Simulation summary

r2SCAN molecular dynamics run on reconstructed NH2,NH-terminated amorphous Si3N4 after addition of HF at 0.9 per nm², recoil ejection of SiF from the surface, COM kick to SiF along the outward normal, E_recoil = 17.08 eV, 3 Si-N bonds to slab, group's Si at depth 2.60 Å from topmost atom, A_cell = 1.16 nm², T = 0 K, one run (remark: a learned potential made the glass) finished: potential energy change ΔV at 88.47 fs along the trajectory = 11.35 eV, potential energy change ΔV at 113.37 fs along the trajectory = 11.12 eV, potential energy change ΔV at 144.12 fs along the trajectory = 11.52 eV, potential energy change ΔV at 182.4 fs along the trajectory = 12.28 eV
r2SCAN+rVV10 run on silicon (amorphous, hydrogenated, 10 at.% H, cell formula H12Si108), reaction Si-Si + H2S → Si-SH + H-Si of one molecule with one Si-Si bond, at a representative 2.29 Å bond whose attacked Si binds 1 H and 3 Si and whose leaving Si binds 4 Si at 103°, 113° and 123° to the bond (remark: a learned potential made the glass; the attacked bond doesn't fully break) finished: computed electronic gap of the cell at k = 0 in the transition state (TS) = 1.05 eV, computed HOMO–LUMO gap of the product cell at Γ = 0.89 eV
PBEsol run on (K,Ta)-substituted perovskite BaTiO3 with 4 K_Ba and 4 Ta_Ti in a 8-f.u. cell, one special quasirandom structure, stress-free (remark: not checked against measurements) finished: energy with respect to 0.5 BaTiO3 + 0.5 KTaO3 in their perovskite phases = 57.3 meV per formula unit
r2SCAN run on Cu (Fm-3m, no. 225), ordered alloy with Pt substituting for 1 of 16 Cu atoms, neutral Im-3m Cu15Pt cell, [110] uniaxial tensile loading, all other stresses relaxed to zero finished: transverse strain ε⊥ orthogonal to [001] and the load under an applied tensile strain of 1% = 0.1 %, transverse strain ε⊥ orthogonal to [001] and the load under an applied tensile strain of 2.5% = 0.4 %, transverse strain ε⊥ orthogonal to [001] and the load under an applied tensile strain of 5% = 0.8 %, transverse strain ε⊥ orthogonal to [001] and the load under an applied tensile strain of 6.2% = 1.1 %, transverse strain ε⊥ orthogonal to [001] and the load under an applied tensile strain of 7.5% = 1.4 %, transverse strain ε⊥ orthogonal to [001] and the load under an applied tensile strain of 8.8% = 1.8 %
one-shot HSE06 on r2SCAN+rVV10 orbitals and geometries run on vacuum-separated HfO2 (101) slab containing 6 cation planes and constructed from the tetragonal structure (space group P42/nmc), indexed on a 3.6 × 3.6 × 5.2 Å cell, with 2 H2O taken up on each face, doped with 2 Y for Hf and 1 O vacancy per 45 Å² cell, dopants in the outermost cation layer at the face with the lower vacuum level before doping (remark: not checked against measurements; includes the doped film's leaving its phase; sensitive to the arrangement of H; the k-mesh can miss a band edge) finished: ionisation potential at the surface with the higher vacuum level before doping = 7.73 eV, ionisation potential at the surface with the lower vacuum level before doping = 4.49 eV, electron affinity at the face with the higher vacuum level before doping = 4.12 eV, electron affinity at the face with the lower vacuum level before doping = 0.89 eV, computed energy band gap (counting any surface states) = 3.61 eV
HSE06 run on alpha-TeO2 (P4_12_12, no. 92), Se-on-O substitution (SeO) finished: closest selenium–oxygen distance, charge state +4 = 1.72 Å, off-center displacement of Se (charge state +4) = 1.09 Å, closest selenium–oxygen distance, charge state +2 = 1.82 Å, off-center displacement of Se (charge state +2) = 0.77 Å, closest selenium–tellurium distance, charge state 0 = 2.46 Å, off-center displacement of Se (charge state 0) = 0.49 Å
optB86b-vdW on r2SCAN geometries run on Ti2N (P4_2/mnm, no. 136), Bi-on-N substitution (BiN) (remark: not checked against measurements) finished: solution energy of Bi relative to bulk Bi and N2 = 10.92 eV
r2SCAN+rVV10 run on vitreous ZrSiO4, one N2 molecule, at one cell's bottleneck, in a ring of 2 Zr, 3 Si and 5 O atoms, centred 1.85 Å from the nearest atom of the undisturbed glass, closest contact N to O 2.26 Å (remark: not checked against measurements; a learned potential made the glass) finished: permeation activation energy EP (maximum along the most favorable pathway through the glass, measured from the free gas) = 2.73 eV, overall diffusion barrier along the optimal minimum-energy path (MEP) through the glass, referenced to the lowest-energy site = 2.47 eV, change in the permeation barrier due to zero-point motion = 0.07 eV